MnSbS2Br (space group C2/m, no. 12) | r²SCAN+U+rVV10 | site magnetic moment (max.) 4.47 Bohr magnetons | spontaneous magnetization 0.00 T | E(lowest non-FM order) − E(FM) -13 meV per magnetic atom
TiVSbO6 (space group P-421m, no. 113) | r²SCAN+U (remark: the magnetic order is undecided) | site magnetic moment (max.) 1.52 Bohr magnetons | spontaneous magnetization 0.00 T | E(lowest non-FM order) − E(FM) -1 meV per magnetic atom
Hf3Ti3BTe2 (space group P-62m) | r²SCAN (remark: the magnetic order is undecided) | site magnetic moment (max.) 0.17 Bohr magnetons | spontaneous magnetization 0.06 T | absolute value of the spin polarization at EF 37 % | E(lowest non-FM order) − E(FM) 1 meV per magnetic atom
Ti4NiCd4 (space group I4/mmm, no. 139) | r²SCAN | site magnetic moment (max.) 1.16 Bohr magnetons | spontaneous magnetization 0.48 T | absolute value of the spin polarization at EF 13 % | E(lowest non-FM order) − E(FM) 5 meV per magnetic atom